Simulation summary

Task: estimate the r2SCAN result for orthorhombic Ca₆MgGa₂ (space group #71).
Answer: ρλ along the worst axis 46.7 ×10⁻¹⁶ Ω m² and transport spin polarization 83 %

Q: What does r²SCAN+U give for tetragonal BiMnIrO₆ (space group #102)?
A: The K0 is 155 GPa.